Calculated properties

We ran r2SCAN+rVV10 on Rb2NaH2(BH4) (No. 156) and found that its atomic volume is 16.4 Å3/atom. When Ca4MgSi2N6 (No. 70) is calculated with r2SCAN, the ε_elec from r2SCAN is 4.70. When ordered NaGa0.5Al0.5SiO4 (No. 81) is calculated with r2SCAN, the magnetic moment per atom is 0.00 Bohr magnetons per atom. We ran r2SCAN, for one domain at 0 K on BaNdO(BO3) (No. 187) and found that its absolute c-axis piezoelectric strain coefficient d_33 is 0.0 pC/N. We ran r2SCAN on LuPd2Pt (No. 123) and found that its density is 14.57 g/cm³, its decomposition energy (negative if stable) is -5 meV per atom, its E_coh is 5.55 eV/atom and its total DOS at the Fermi energy is 0.51 per eV per atom. When Li2CaSiO4 (No. 121) is calculated with r2SCAN, the formation energy per atom is -2.91 eV/atom. We ran r2SCAN on CuBO2 (I-42d) and found that its electron band mass is 0.54 m0. When YSbBr6 (No. 146) is calculated with the Bethe-Salpeter equation (on r2SCAN's bands), the lowest singlet exciton binding energy from the Bethe–Salpeter equation is 0.818 eV, the energy offset ΔE of the lowest optically bright exciton from the lowest singlet state is 0.000 meV, the total oscillator strength per unit volume of the lowest-energy bright exciton is 5.79 per nm³, the first bright exciton's oscillator strength in its most strongly absorbed polarisation is 8.7 per nm³ and the energy of the lowest singlet exciton relative to the lowest triplet is 864.3 meV. When CuCrS2 (R3m) is calculated with r2SCAN+rVV10, the m_h* along the heaviest direction is 1.38 m0, the VB1–VB2 splitting at the VBM is 0.00 eV, the minimum energy separation to the next conduction band for states near the CBM is 0.48 eV and the minimum energy spacing between the highest and second-highest valence bands near the band edge is 0.00 eV. When Li2Si6O13 (No. 39) is calculated with r2SCAN+rVV10 (remark: without LO-TO splitting), the highest optical phonon frequency at Γ is 1240 cm^-1. We ran r2SCAN+U on Li4Ni3FeO8 (No. 2) and found that its maximum local magnetic moment is 3.96 μ_B, its μ_0M_s is 0.00 T and its magnetic energy difference ΔE = E_other − E_FM (lowest-energy other order) is -3 meV per magnetic atom. We ran r2SCAN+rVV10 on MgGa2Br8 (No. 119) and found that its formation energy per atom is -1.08 eV/atom. We ran r2SCAN on chalcopyrite CdGeAs2 and found that its formation energy per atom is -0.15 eV/atom. In the lab, CdGeAs2 (I-42d) shows a formation enthalpy of -64.8 kJ/mol. When K2UGeO6 (No. 84) is calculated with r2SCAN+rVV10, the magnetic moment per atom is 0.00 Bohr magnetons per atom. We ran r2SCAN on BiCuTe2 (No. 156) and found that its magnetic moment per atom is 0.00 Bohr magnetons per atom. We ran r2SCAN on NbVB2 (No. 38) and found that its magnetic moment per atom is 0.00 Bohr magnetons per atom. We ran LDA on Mo2BC (No. 63) (compare: mixture) and found that its calculated LDA band gap is 0.00 eV. When it is measured, the band gap is 0 eV (a metal, no gap). We ran r2SCAN+rVV10 on Sr3GeN (Cmcm) and found that its formation energy per atom is -0.66 eV/atom. When PO2 (No. 62) is calculated with HSE06, the calculated smallest valence-to-conduction band separation at the same k-point is 6.85 eV, the density is 2.67 g/cm³ and the decomposition energy (negative if stable) is 3 meV per atom. Experiment gives PO2 (phase not stated) a density of 2.54 g/cm³ (single crystal, 296 K). We ran r2SCAN+rVV10 on Ba2RuH6 (Fm-3m) and found that its calculated E_gap is 2.11 eV. We ran PBE on TaIrGe (No. 107) and found that its density is 15.81 g/cm³, its decomposition energy (negative if stable) is 141 meV per atom, its E_coh is 6.70 eV/atom and its total DOS at the Fermi energy is 0.16 per eV per atom. We ran r2SCAN+rVV10 on TiP2S6 (Fdd2) (temperature: 300) and found that its phonon thermal conductivity κ_ph in the direction where it is highest, from the Boltzmann equation with r2SCAN at 300 K is 3.74 W/(m K), its κ_lat along the lowest-conductivity axis (T = 300 K, r2SCAN+rVV10) is 1.53 W/(m K), its ratio of the largest to the smallest principal lattice thermal conductivity at 300 K in r2SCAN with van der Waals interactions is 2.4, its lattice contribution to the thermal conductivity at 300 K (directional average, single isotope per element, r2SCAN + BTE) is 2.72 W/(m K), its mean relative phonon linewidth at 300 K (dispersion-corrected r2SCAN) is 1.3 % and its coherence fraction κ_C/(κ_P + κ_C) at 300 K from r2SCAN BTE calculations is 7 %. When Hf6NiSi2 (No. 189) is calculated with r2SCAN, the calculated E_gap is 0.00 eV. We ran r2SCAN+rVV10 on ordered ReSe0.75S1.25 (No. 1) and found that its density is 8.13 g/cm³, its decomposition energy (negative if stable) is 5 meV per atom and its E_coh is 5.22 eV/atom.